Sc4Ni2InSi4 [C2/m, no. 12] | DFT-r2SCAN | reflectance (450 nm) 45 % | reflectance (550 nm) 48 % | reflectance (633 nm) 52 % | reflectance (650 nm) 52 %
Hf2MnIr [Fm-3m] | DFT-r2SCAN | reflectance (450 nm) 53 % | reflectance (550 nm) 52 % | reflectance (633 nm) 49 % | reflectance (650 nm) 51 %
Y4Mg3 [P6/mmm, no. 191] | DFT-r2SCAN | reflectance (450 nm) 61 % | reflectance (550 nm) 65 % | reflectance (633 nm) 61 % | reflectance (650 nm) 61 %
LaRh2B2N [I4/mmm] | DFT-r2SCAN | reflectance (450 nm) 50 % | reflectance (550 nm) 49 % | reflectance (633 nm) 47 % | reflectance (650 nm) 47 %
LaSc3Co [Pm-3m, no. 221] | DFT-r2SCAN | reflectance (450 nm) 60 % | reflectance (550 nm) 54 % | reflectance (633 nm) 52 % | reflectance (650 nm) 51 %
MnP-type FeAs [Pnma] | DFT-r2SCAN | reflectance (450 nm) 52 % | reflectance (550 nm) 54 % | reflectance (633 nm) 55 % | reflectance (650 nm) 54 %
Y4RhAl [F-43m] | DFT-r2SCAN | reflectance (450 nm) 56 % | reflectance (550 nm) 53 % | reflectance (633 nm) 47 % | reflectance (650 nm) 48 %
MnFeIrAl [F-43m, no. 216] | DFT-r2SCAN | reflectance (450 nm) 54 % | reflectance (550 nm) 50 % | reflectance (633 nm) 51 % | reflectance (650 nm) 51 %
MnCrS4 [C2/m, no. 12] | r²SCAN+rVV10 | reflectance (450 nm) 38 % | reflectance (550 nm) 34 % | reflectance (633 nm) 35 % | reflectance (650 nm) 35 %
Ba3Au4Si4 [C2/m] | DFT-r2SCAN | reflectance (450 nm) 35 % | reflectance (550 nm) 48 % | reflectance (633 nm) 56 % | reflectance (650 nm) 57 %
Pd9PtBi2 [P4/mmm, no. 123] | DFT-r2SCAN | reflectance (450 nm) 63 % | reflectance (550 nm) 66 % | reflectance (633 nm) 64 % | reflectance (650 nm) 64 %
La3Cu2Al4 [C2/m] | DFT-r2SCAN | reflectance (450 nm) 57 % | reflectance (550 nm) 57 % | reflectance (633 nm) 58 % | reflectance (650 nm) 58 %
Y4PSe3 [I4/mmm, no. 139] | DFT-r2SCAN | reflectance (450 nm) 12 % | reflectance (550 nm) 15 % | reflectance (633 nm) 60 % | reflectance (650 nm) 65 %
ScHfCo2Al4 [Amm2, no. 38] | DFT-r2SCAN | reflectance (450 nm) 54 % | reflectance (550 nm) 54 % | reflectance (633 nm) 52 % | reflectance (650 nm) 52 %
Sr2Pd4AgSb3 [P-4m2, no. 115] | DFT-r2SCAN | reflectance (450 nm) 40 % | reflectance (550 nm) 49 % | reflectance (633 nm) 52 % | reflectance (650 nm) 51 %
MoPd2Au [R-3m, no. 166] | DFT-r2SCAN | reflectance (450 nm) 61 % | reflectance (550 nm) 61 % | reflectance (633 nm) 64 % | reflectance (650 nm) 65 %
ScIrCuSn [F-43m, no. 216] | DFT-r2SCAN | reflectance (450 nm) 46 % | reflectance (550 nm) 44 % | reflectance (633 nm) 45 % | reflectance (650 nm) 49 %
Sc3Ga4 [I4/mmm] | DFT-r2SCAN | reflectance (450 nm) 50 % | reflectance (550 nm) 47 % | reflectance (633 nm) 48 % | reflectance (650 nm) 49 %
Ag4In [I4/m, no. 87] | DFT-r2SCAN | reflectance (450 nm) 67 % | reflectance (550 nm) 70 % | reflectance (633 nm) 80 % | reflectance (650 nm) 83 %
ScCu2Au8 [C2/m, no. 12] | DFT-r2SCAN | reflectance (450 nm) 56 % | reflectance (550 nm) 58 % | reflectance (633 nm) 64 % | reflectance (650 nm) 65 %
Pd7GaAs2Te2 [I4/mmm, no. 139] | DFT-r2SCAN | reflectance (450 nm) 61 % | reflectance (550 nm) 69 % | reflectance (633 nm) 70 % | reflectance (650 nm) 69 %
Ba2AgGeSi2 [Fmmm, no. 69] | DFT-r2SCAN | reflectance (450 nm) 39 % | reflectance (550 nm) 43 % | reflectance (633 nm) 41 % | reflectance (650 nm) 41 %
BaPtSn2 [Cmcm, no. 63] | DFT-r2SCAN | reflectance (450 nm) 42 % | reflectance (550 nm) 43 % | reflectance (633 nm) 44 % | reflectance (650 nm) 44 %
Pd5Si3 [C2/c, no. 15] | DFT-r2SCAN | reflectance (450 nm) 47 % | reflectance (550 nm) 53 % | reflectance (633 nm) 56 % | reflectance (650 nm) 56 %
Y2NiGe6 [Amm2, no. 38] | DFT-r2SCAN | reflectance (450 nm) 56 % | reflectance (550 nm) 58 % | reflectance (633 nm) 59 % | reflectance (650 nm) 59 %
Pd6Zn2P [P-62m, no. 189] | DFT-r2SCAN | reflectance (450 nm) 50 % | reflectance (550 nm) 51 % | reflectance (633 nm) 55 % | reflectance (650 nm) 56 %
V3Cu2 [I4/mmm] | DFT-r2SCAN | reflectance (450 nm) 57 % | reflectance (550 nm) 58 % | reflectance (633 nm) 58 % | reflectance (650 nm) 58 %
Ca2InSbP [P2_1/m, no. 11] | r²SCAN+rVV10 | reflectance (450 nm) 36 % | reflectance (550 nm) 43 % | reflectance (633 nm) 50 % | reflectance (650 nm) 51 %
LaYCu4Sn4 [P4mm, no. 99] | DFT-r2SCAN | reflectance (450 nm) 53 % | reflectance (550 nm) 54 % | reflectance (633 nm) 55 % | reflectance (650 nm) 55 %
Ag2ScSn3Se6 [C2/m, no. 12] | DFT-r2SCAN | reflectance (450 nm) 46 % | reflectance (550 nm) 43 % | reflectance (633 nm) 41 % | reflectance (650 nm) 40 %
La5PdTe4 [I4/mmm] | r²SCAN+rVV10 | reflectance (450 nm) 23 % | reflectance (550 nm) 24 % | reflectance (633 nm) 23 % | reflectance (650 nm) 22 %
Y6Ga2Al [Immm, no. 71] | DFT-r2SCAN | reflectance (450 nm) 47 % | reflectance (550 nm) 51 % | reflectance (633 nm) 53 % | reflectance (650 nm) 53 %